r²SCAN+rVV10 gives Mo_n (n = 4) on an α-cristobalite SiO₂(101) slab carrying 4.9 surface NH₂ groups/nm² (most stable structure located, not reacted with the substrate) (remark: this method missed its lab check; the surface is metastable, as it has a lower form) a cluster binding energy per atom vs. separated adatoms on the surface (positive = bound) of 2.04 eV, a per-atom energy with the bulk metal as zero of 3.41 eV, an average binding energy per atom of the supported cluster, free-atom reference (positive = bound) of 2.57 eV and a ΔE of fission into supported clusters of size 2 and 2 of 2.48 eV.